Computed values

Cm2OS2 (space group P21/c) by r²SCAN -> largest spin magnetic moment in an atom-centered sphere 6.36 Bohr magnetons, avg. spin splitting (VBM − 1 eV to VBM) 0.030 eV, mean spin-splitting energy over the first 1 eV of the unoccupied bands 0.013 eV
Ir₃Ru₃V₂ (space group P6̄m2, no. 187) by r²SCAN -> CIELAB lightness L* 85, CIELAB a* 0.00, CIELAB b* (+ yellow, − blue) -4, chroma C* 4
AuSe₂Sn (space group R3̄m, no. 166) by r2SCAN+rVV10 -> interband part of Im ε(ω) at a photon energy of 3 eV 5.6, interband part of Im ε(ω) at a photon energy of 5 eV 9.4
CaPd7Sb2 (space group I4/mmm) by r²SCAN -> first-neighbor distance r(Pd–Sb) 2.62 Å, first-neighbor distance r(Ca–Pd) 2.89 Å
CsTe₃TmZn (space group Cmcm, no. 63) by r2SCAN+rVV10 shifted to the HSE06 gap -> refractive index at 589 nm for light polarized along a 2.89, index of refraction along b at a wavelength of 589 nm 2.60, c-axis refractive index at 589 nm 2.85
ZrPd7Sn2 (space group I4/mmm), 119Sn Mössbauer spectrum by r²SCAN -> isomer shift (IS) at the Sn site relative to CaSnO₃ or SnO₂ 1.75 mm/s, tin quadrupole splitting Δ 0.64 mm/s, electric field gradient Vzz at Sn -7.66 ×10²¹ V/m², ηQ(Sn) 0.00
La3Fe2Si7 (space group Cmmm) by r²SCAN -> ρ × λ (worst axis) 59.9 ×10⁻¹⁶ Ω m²
NpRbSSe (space group R3m, no. 160) by r2SCAN+rVV10 -> mh* (ab plane) 0.96 m₀
chalcopyrite-ordered AsGa₂Sb by r2SCAN+rVV10 -> mean atoms-in-molecules (AIM) charge on Ga 0.56 e, mean atoms-in-molecules (AIM) charge on Sb -0.39 e, mean atoms-in-molecules (AIM) charge on As -0.73 e
AgAu₉Mg₂ (space group P4/mmm, no. 123) by r²SCAN -> DOS at EF with SOC 0.30 per eV per atom
FeMn₂NZn (space group P4/mmm, no. 123) by r²SCAN -> density of states at the Fermi energy 0.21 per eV per atom
Ba₇Bi₂InO₂ (space group I4/mmm, no. 139) by r2SCAN+rVV10 -> largest spin magnetic moment in an atom-centered sphere 0.27 Bohr magnetons
cubic MoNiO₆Sr₂ by HSE -> calculated direct band gap 3.62 eV
Li₃P₂Sr (space group C2/m, no. 12) by r²SCAN -> effective mass of holes in the b direction 0.28 m₀, hole effective mass perpendicular to the ab plane 0.86 m₀, hole mass along the a-axis 2.3 m₀
IrMnTiZr (space group F4̄3m, no. 216) by r²SCAN -> interband part of Im ε(ω) at a photon energy of 3 eV 22, interband part of Im ε(ω) at a photon energy of 5 eV 16
AlCdCe₃S₇ (space group P6₃, no. 173) by r²SCAN -> S 3p orbital occupancy per atom 4.7, mean energy of the filled sulfur 3p states measured from the valence band edge -3.08 eV
InP (space group P4₂/mnm, no. 136) by r2SCAN+rVV10 -> mh* (ab plane) 0.62 m₀, hole effective mass along the c axis 0.98 m₀ [experiment: InP (F-43m): hole mass = 0.4 m_e (298 K), hole mass = 0.6 m_e (300 K)]
Sc4Co3Au (space group P4/mmm) by r²SCAN -> magnetic moment 0.0 Bohr magnetons per atom
GaIrLa₂ (space group P2₁/m, no. 11) by r²SCAN -> absorption cross section per particle volume (C_abs/V) for a small sphere immersed in water, 400 to 700 nm 17 μm²/μm³, absorption cross section per particle volume (C_abs/V) for a small sphere immersed in water, 700 to 1350 nm 6.0 μm²/μm³
AlAuC₂Mn₄ (space group P6̄m2, no. 187) by r²SCAN -> average volume of manganese atoms by Bader partitioning 10.4 Å3, average volume of gold atoms by Bader partitioning 19.7 Å3, average volume of aluminum atoms by Bader partitioning 14.2 Å3, average volume of carbon atoms by Bader partitioning 9.6 Å3
NiPt₃ (space group R3̄m, no. 166) by r²SCAN -> elastic modulus c11 415 GPa, elastic modulus c12 188 GPa, elastic modulus c13 164 GPa, elastic modulus c33 351 GPa, elastic modulus c44 56.9 GPa, elastic modulus c14 19.0 GPa
Rb3Mg2Cl7 (space group I4/mmm) by r2SCAN+rVV10 shifted to the HSE06 gap -> photon energy hν at the 1 per micron onset of direct absorption 6.49 eV, calculated absorption edge offset above Eg 0.33 eV, photon energy hν at the 10 per micron onset of direct absorption 7.25 eV, 589 nm absorption coefficient due to k-conserving transitions 0.00 per μm, photovoltaic efficiency limit of a 0.5 μm film from direct optical transitions 0.0 %
CuGa₈In₂ (space group P4/mmm, no. 123) by r²SCAN -> density of states at the Fermi energy 0.36 per eV per atom
Pd6PtAu5 (space group Immm) by r²SCAN -> mean atoms-in-molecules (AIM) charge on Pd 0.09 e, mean atoms-in-molecules (AIM) charge on Pt -0.14 e, mean atoms-in-molecules (AIM) charge on Au -0.08 e